Simulation summary

Formula & Case & Functional & Remark & Result \\
\hline
hydroxyl-covered β-Ga2O3(010) slab with 5.8 terminal and 5.8 bridging OH per nm² of surface & surface Ga atom (bonded to 5 O, and to N of the adsorbate; 1.7 Å below the adsorbate-free surface's top heavy atom) beside the adsorbed product of the step O-H* + Zr(NMe2)4 → O-Zr(NMe2)3* + HNMe2, adsorbate coverage of 0.73 per nm² & PBEsol ΔSCF on r²SCAN+rVV10 geometries & its lab check passed, but had no case like this; the product may have lower forms & Ga 2p3/2 chemical shift referenced to the substrate's own Ga 2p3/2 line -0.42 eV \\
bare β-Si3N4(0001) & C atom (in C2H5; bonded to 3 H and C; one of 3 alike) of reacted AlEt3 (split into Al (on N) and 3 × C2H5 (on Si)), coverage 0.67 per nm² & PBEsol ΔSCF on r²SCAN+rVV10 geometries & not checked against measurements; the surface is metastable, as it has a lower form; other products may be lower & ΔE_B(C 1s) relative to C bound to 3 H and C in the free Al(C2H5)3 molecule -0.58 eV \\
(001)Si/Si4O5N2 structure & Si atom (bonded to 1 O at 1.62 Å, 1 F at 1.66 Å and 2 Si at 2.31 to 2.35 Å; bonded to the added F; 1.1 Å into the Si from the interface) at a regular Si-Si bond with added F (charge +1; 0.9 Å into the Si from the interface) in a stack & r²SCAN ΔSCF on HSE06 geometries & atoms' shifts narrowly missed their lab check; one small model of the interface; the frozen core made Si's shifts 12% too large in test molecules & binding-energy shift of the Si 2p photoemission line from its mean position in the defect-free Si interior 2.55 eV \\
4H-SiC & Pt atom occupying a Si lattice site (PtSi), 4H polytype, charge -1, spin 3/2, on the hexagonal site of Si, about C3v symmetry, nucleus: Si with 4 C at 1.84 to 1.90 Å, 3.11 Å from the atom with the most spin, mean of 3 alike & r²SCAN on HSE06 geometries & the isotropic part lacks core polarization & isotropic part of the ²⁹Si hyperfine tensor -3.84 MHz; axial component b of the ²⁹Si hyperfine tensor (A∥ = a + 2b) -0.45 MHz \\